DFT results

Within r²SCAN+rVV10, BiSb (bismuth antimonide) [#160] is found to have a ΔH$_f$ of -0.01 eV/atom.
Ag2MgSiTe4 [I-42m] was studied in an optimally tuned hybrid with spin-orbit coupling, where its calculated bandgap equals 1.55 eV.
WTc$_2$Si [#225] was studied in the Boltzmann equation for a metal (on r²SCAN's electron-phonon coupling, with PBEsol's spin-orbit correction), where its electron mean free path at room temperature equals 9.9 nm, its phonon-limited electrical resistivity at room temperature equals 25.66 uOhm cm, its electrical resistivity of a square nanowire 8 nm wide at room temperature (r2SCAN, with any SOC correction) equals 52.2 uOhm cm, its Drude momentum relaxation time of electrons at room temperature in r2SCAN, with any spin-orbit coupling correction included equals 15.3 fs, its r2SCAN electrical resistivity anisotropy ratio (max/min, including any SOC correction) equals 1.00 and its minimum over directions of the phonon-limited resistivity ρ at room temperature (r2SCAN, with SOC correction if any) equals 25.66 uOhm cm.
Within DFT-r2SCAN, Ba2Sc2O5 [Pbam] is found to have a lattice thermal conductivity along the most conductive direction at room temperature (BTE, r2SCAN) of 4.76 W m-1 K-1.